| crystal | system | functional | remark | energy of substitutional H relative to the lowest-energy H configuration there [eV] | relative energy of interstitial H, referenced to the most stable H state there [eV] |
|---|---|---|---|---|---|
| H diffusion along the coincidence interface of Mo(110) with TiN(001) | commensurate 12:10 interface supercell, rotated 26.2°, TiN strained -1.9%/-4.1% | RPBE | the same calculation in r2SCAN missed its lab check; an idealized interface | 1.19 | 0.00 |
| diffusion of hydrogen along a Σ7 (321)[-111] symmetrical tilt grain boundary in face-centered cubic iridium | - | RPBE | the same calculation in r2SCAN missed its lab check | 0.80 | 0.00 |
| H diffusion along the coincidence interface of Mo(110) with Ru(0001) | near-coincidence match 15:16, rotated through 24.7°, Ru layer strained in plane by 3% and 0.9% | r2SCAN | this method missed its lab check; an idealized interface | 1.50 | 0.00 |
| diffusion of hydrogen in bulk copper | - | RPBE+D4 | the same calculation in r2SCAN missed its lab check | 1.47 | 0.00 |
| H diffusion in bulk fcc Au | - | r2SCAN | this method missed its lab check | 0.11 | 0.00 |